* GaCsSe3 (P2_1/c, No. 14), F dopant on a Se site, Wyckoff 4e, fractional coordinates (0.5, 0.67, 0.69), defect formation energy minimized over allowed chemical potentials: r²SCAN+rVV10 with HSE06 band edges (remark: further charges may be stable) formation energy in the +1 charge state with the Fermi level at the valence band maximum 0.22 eV, formation energy in the 0 charge state with the Fermi level at the valence band maximum 1.47 eV, formation energy in the -1 charge state with the Fermi level at the valence band maximum 2.65 eV